DFT results

ordered CuTe0.5Se0.5 (#187), (11-20) surface plane, 6.1 Å film | SevenNet-0 (machine-learned potential) | surface energy σ 0.21 J m-2
CoNiCu (#156), (11-20) surface plane, 3.7 Å film | EAM (force field) | surface energy σ 2.04 J m-2
Ta2NbC3 (#12), (100) surface plane, 13.3 Å film | GGA-PBEsol | density of states within about 0.2 eV of the Fermi energy 0.253 states/eV per atom
D022 TaAl3 (I4/mmm), (100) surface, 3.8 Å film | r²SCAN | surface energy σ 2.19 J m-2
WMo3 (Cmmm) | GGA-PBEsol | a-axis lattice constant 3.138 Å | b-axis length 4.437 Å | c-axis length 8.882 Å | theoretical density 12.66 g cm⁻³ | mean nearest-neighbor separation 2.714 Å | minimum atomic pair distance r_min 2.713 Å
Fe2Co3 (#139) | GGA-PBEsol | density of states within about 0.4 eV of the Fermi energy 0.808 states/eV per atom | spin polarization near EF -60.62 % | maximum site-projected spin moment 2.715 Bohr magnetons
PdNiAl3 (#156) | EAM (force field) (remark: without LO-TO splitting) | highest-frequency Γ mode without LO–TO splitting 311 cm-1
alpha-PbO2-type SnO2, (001) surface plane, 10.5 Å film | PW91 | ionization potential (IP) 7.27 eV; vs experimental value: SnO2 (P42/mnm): ionisation energy 8.6 eV
LaYO3 (#164), (11-20) surface plane, 3.8 Å film | GGA-PBEsol | ionization potential (IP) 4.39 eV
WSiC2 (#160), (11-20) surface plane, 6.2 Å film | GGA-PBEsol | electron affinity χ 4.78 eV
cubic Ag2O (Pn-3m), (111) surface, 8.2 Å film | DFT-LDA | ionization potential (IP) 5.48 eV
ordered In0.4Ga0.6Sb (#44) | MACE-MPA-0 (machine-learned potential) | lowest zone-center optical phonon frequency (negative if imaginary) 39.89 cm-1
ordered Ga0.5Al0.5N (#156), neutral Ga vacancy, 36-atom cell, from the pure elements | PET-OMat-S (machine-learned potential) | formation energy E_f 7.29 eV
MoHf2C3 (#186), N substituting for C (next to 1 Hf and 3 Mo), 16.7% N | LAK (remark: doubtful: the average over energy may be far from the value at the Fermi level itself, and can even change the other way) | density of states within about 0.4 eV of the Fermi energy 0.621 states/eV per atom
MgCd2PAs (#156), neutral Cd vacancy (next to 3 As, 3 Cd and 1 P), 30-atom cell | DFT-LDA (remark: doubtful) | total spin moment per cell 0.000 Bohr magnetons
PtZnGa8 (#21), (010) surface plane, 17.3 Å film | GGA-PBE | density of states within about 0.2 eV of the Fermi energy 0.359 states/eV per atom